[r2SCAN+rVV10//rev-vdW-DF2] Ir(acac)3* → Ir(CH3C(O)CC(CH3)O)(acac)2* + H* step on iridium (111) bearing 15.5 adsorbed Zn atoms per nm², 1.61 nm² cell, acac: acetylacetonate (remark: the same calculation in rev-vdW-DF2 missed its lab check on clean surfaces' barriers; the barrier may be too high, as the path starts above the reactants' lowest state): activation barrier relative to the adsorbed reactant = 2.28 eV, transition-state energy relative to the gas-phase reactant = 1.64 eV
[optB88-vdW//rev-vdW-DF2] the reaction Ru(acac)2(CO)2* → Ru(CH3C(O)CHC(CH2)O)(acac)(CO)2* + H* on Ru(10-15) precovered with 5.9 Al per nm², 1.69 nm² cell, acac: acetylacetonate (remark: the same calculation in rev-vdW-DF2 missed its lab check on clean surfaces' barriers): activation barrier relative to the adsorbed reactant = 0.62 eV, transition-state energy relative to the gas-phase reactant = -3.97 eV
[rev-vdW-DF2] transfer of H from adsorbed Mo(N(CH3)2)4 to the surface, giving Mo(CH3NCH2)(N(CH3)2)3* and H*, on Mo(110) carrying 5.7 CH3 per nm², surface cell area 1.75 nm² (remark: this method missed its lab check on clean surfaces' barriers): activation barrier relative to the adsorbed reactant = 0.29 eV, change in apparent activation energy relative to the clean surface, both measured from the gas phase = 3.27 eV
[rev-vdW-DF2] RhCl(PF3)2(ads) → RhCl(PF3)(ads) + PF3(ads) on B-covered Rh(211), initial B coverage 11.2 atoms nm⁻², surface cell area 1.78 nm² (remark: this method missed its lab check on clean surfaces' barriers; the surface itself rearranges; a bond is so stretched that an adsorbate may be little more than its pieces; it may split as it lands): activation barrier relative to the adsorbed reactant = 0.08 eV
[RPBE//rev-vdW-DF2] SiH4* → SiH3* + H* on Si-precovered Co/Si-terminated CoSi(100) (13.7 Si/nm²), surface cell area 1.17 nm² (remark: the reactant is unbound in this method, so this means little): activation barrier relative to the adsorbed reactant = 0.89 eV
[rev-vdW-DF2] reaction Me-amd* → CH3NC(CH3)NCH2* + H* on Al-terminated NiAl(100), Me-amd: N,N'-dimethylacetamidinate (remark: this method missed its lab check): activation barrier relative to the adsorbed reactant = 0.69 eV
[optB88-vdW//rev-vdW-DF2] the reaction CH3N(CH)CH3* → N(CH3)2* + CH* on Al-terminated D023-ZrAl3(110) (remark: the same calculation in rev-vdW-DF2 missed its lab check): activation barrier relative to the adsorbed reactant = 0.68 eV
[optB88-vdW//rev-vdW-DF2] the reaction cyclo[C(CHCH3)CHCHCHCH]* → cyclo[C(CHCH2)CHCHCHCH]* + H* on Al-terminated Ni2Al3(10-11) (remark: the same calculation in rev-vdW-DF2 missed its lab check): activation barrier relative to the adsorbed reactant = 1.23 eV, transition-state energy relative to the gas-phase reactant = -1.64 eV